Calculations on Na2LaBiS4 (P2/m) with DFT-r2SCAN yield a ΔE_f of -1.52 eV/atom. Calculations on YVN2 (P6_3/mmc) with DFT-PBEsol yield a ΔE_f of -1.37 eV/atom. Calculations on Ca4HgO5 (I4/m) with DFT-HSE06 yield a ΔE_f of -2.44 eV/atom. Calculations on Ca6Ni3PdRh2 (Immm) with PET-OMat-S (machine-learned potential) yield a ΔE_f of -0.18 eV/atom.